Crystal, Case, Method, Remark, E_vac − E_VBM [eV]
Ga4TeSeS2, two-dimensional structure, DFT (LDA), doubtful, 5.7
In2TeSe, sheet, DFT (LDA), doubtful, 5.7
Hg6TeS3Se2, "sheet, +0.8% biaxial strain in its plane", HSE06@PBE, doubtful, 5.7
InSiTe3, "two-dimensional structure, under an in-plane biaxial strain of -3%", HSEsol, -, 5.5
MoWS3Se, "two-dimensional structure, +2% in-plane uniaxial strain perpendicular to the shortest lattice vector, other dimensions fixed", hybrid DFT (HSE06), doubtful, 6.3
ZnCl2, two-dimensional structure, DFT-PBEsol, -, 7.7
Sn2SeTe, sheet, DFT-PBEsol, -, 4.0
AlScCl6, "two-dimensional structure, under an in-plane biaxial strain of +1.5%", DFT (LDA), -, 8.3